Calculated properties

We ran DFT-HSE06 on KLiCd$_{3}$O$_{4}$ in Cm (lattice parameters set to KLiZn$_{3}$O$_{4}$ values) and found that its avg. NN distance r$_{NN}$ is 2.013 Å.